amorphous InGaZnO4 of low density (5.53 g/cm³), O atom (bonded to 1 In, 1 Ga and 1 Zn at 1.82 to 2.09 Å), defect-free, quenched sample 3 | LAK on r²SCAN geometries (remark: such values missed their lab check; a learned potential made the glass) | quadrupole coupling C_Q of ¹⁷O 4.49 MHz